DFT results

With r2SCAN meta-GGA, we obtain for Cd<sub>3</sub>PbSe<sub>3</sub>Te (Pmm2, #25) (ε<sub>biax</sub> = -1.5% in the (010) plane) a cell volume per atom of 32.6 Å³ per atom.
Calculations on Mo3N (P6322) with DFT-LDA yield a cell volume per atom of 12.7 Å³ per atom.